First-principles data

1. TeMoO6, nanosheet, +1.5% in-plane biaxial strain: DFT-PBEsol (remark: doubtful) IP 7.69 eV
2. NbBiS2Se2, nanosheet, +1.5% in-plane biaxial strain: HSE06@PBE (remark: doubtful) IP 5.72 eV
3. MoSeTe, nanosheet: DFT-HSE06 (remark: doubtful) IP 4.84 eV
4. platinum disulfide, nanosheet, same cell size and shape as PtSe2: DFT-PBEsol IP 6.22 eV
5. WMoSe3Te, sheet: DFT-PBE (remark: doubtful) IP 5.23 eV
6. tin(II) iodide, nanosheet: DFT-r2SCAN IP 5.96 eV
7. MoTi2S4Se2, nanosheet: DFT-HSE06 (remark: doubtful) IP 6.39 eV
8. gallium(II) sulfide, nanosheet, uniaxial strain εyy = +6%, y in-plane and ⊥ shortest lattice vector: DFT-r2SCAN IP 6.31 eV
9. arsenic triselenide, nanosheet, same cell size and shape as As2S3: DFT-PBEsol IP 4.94 eV
10. tungsten disulfide, nanosheet, +2% in-plane biaxial strain: DFT-PBE IP 5.58 eV
11. indium monosulfide, nanosheet, same cell size and shape as InSe: DFT (LDA) IP 6.34 eV
12. Bi2P2SeTe2S3, nanosheet: DFT-PBE (remark: doubtful) IP 5.32 eV
13. lead(II) oxide, nanosheet, uniaxial strain εyy = +6%, y in-plane and ⊥ shortest lattice vector: DFT-PBEsol IP 4.72 eV
14. ReNbS4, nanosheet, +0.8% in-plane biaxial strain: DFT-r2SCAN IP 5.87 eV
15. germanium selenide, nanosheet: DFT-PBE IP 4.52 eV
16. Mo4Se7S, nanosheet: HSE06@PBE (remark: doubtful) IP 5.37 eV
17. ZrSSe, nanosheet: PBE+SOC IP 5.71 eV
18. MoW2S3Se3, nanosheet, +1% in-plane biaxial strain: DFT-PBEsol (remark: doubtful) IP 5.43 eV
19. GST124, nanosheet: DFT-HSE06 (remark: doubtful: the step to a band edge, which was taken from another method's bands, may not hold here) IP 4.96 eV
20. MoO2, sheet: DFT-PBE IP 6.68 eV
21. ScSbSe2Te, nanosheet, +1% in-plane biaxial strain: HSEsol (remark: doubtful) IP 6.47 eV
22. Sn2TiS6, nanosheet: DFT-PBEsol IP 6.35 eV
23. InGaTe2, sheet: DFT-PBE (remark: doubtful) IP 5.41 eV
24. Cr4S3OBr4, nanosheet: DFT (LDA) (remark: doubtful) IP 5.66 eV